Simulation summary

Within r2SCAN+rVV10, the reaction GeH3SiH3(g) → GeH3* + SiH3* (dissociative adsorption) at two bonded surface atoms (bare Si and bare Si) on otherwise H-passivated Si(110) surface (simulation cell of area 1.25 nm²) (remark: its k-points omit Γ, so the gap may be too wide) is found to have a pre-reaction HOMO level of the slab relative to E_vac of -5.14 eV and a position of the initial slab's lowest empty electronic state relative to E_vac of -4.16 eV.